Calculated properties

1. PdSi (Pnma, #62), 0.2 at.% excess Si: PBEsol + dilute-defect thermodynamics (remark: the same calculation in r2SCAN missed its lab check on diffusion in compounds; a lower path may exist) Ea,eff for V_Pd-mediated diffusion along [001] at 300 °C (formation + migration) 2.50 eV, apparent c-axis diffusion activation energy at 300 °C, Pd antisite–vacancy complex mechanism, formation plus migration 6.41 eV, apparent c-axis diffusion activation energy at 300 °C, Si antisite–vacancy complex mechanism, formation plus migration 2.18 eV, effective Ea of diffusion by the divacancy mechanism at 300 °C, c direction, sum of formation and migration energies 2.62 eV